Calculated properties

When SrSnS3 (Pnma) is calculated with r²SCAN, the formation energy per atom is -1.3 eV/atom. We ran r²SCAN on CrZr24W7N48 (Cm) and found that its density is 7.01 g/cm3 and its E_coh per atom is 6.73 eV/atom. When the (100) surface of BiRuTe (P21/c) is calculated with r2SCAN+rVV10, the semilocal electron affinity χ = E_vac − E_C is 4.00 eV and the E_vac − E_VBM (semilocal DFT) is 4.44 eV. When zinc hexathiohypodiphosphate (R-3) is calculated with r2SCAN+rVV10, the density is 3.25 g/cm3 and the E_coh per atom is 3.42 eV/atom. In the lab, Zn2P2S6 (monoclinic, C2/m) shows a density of 3.207 g/cm³ (calculated from lattice parameters, X-ray). We ran r²SCAN on Sc24Zn12SiN12 (Amm2) (no spin) and found that its V/N is 15 Å3/atom. We ran r²SCAN on the (100) surface of Sr4PI5 (C2/m) and found that its surface energy γ is 0.1 J m-2. When a neutral tungsten monovacancy in tungsten dinitride (P6422) is calculated with r²SCAN, the net magnetic moment of the vacancy supercell relative to the pristine supercell is 2 μB. When Pd5InSe (P4/mmm) is calculated with r²SCAN, the elastic shear modulus is 41 GPa and the Young's modulus is 111 GPa. When the (11-20) surface of Cd4TeS3 (R3m) is calculated with r²SCAN, the molecular H2 adsorption energy (DFT, r2SCAN) is -0.06 eV. When MoTe (P63/m) is calculated with r2SCAN+rVV10, the density is 6.83 g/cm3, the E_hull (compound itself excluded from the hull) is 14 meV atom⁻¹, the E_coh per atom is 4.49 eV/atom and the density of states at the Fermi energy is 0.43 per eV per atom. When the (114) face of Pd4Au3In (I4/mmm) is calculated with r²SCAN (remark: on (114), next to Au, In and Pd), the E_ads(dissociated O2, adjacent fragments, r2SCAN) is -0.56 eV. When Y2CoGe6 (Cmmm) is calculated with r²SCAN, the V/N is 19 Å3/atom.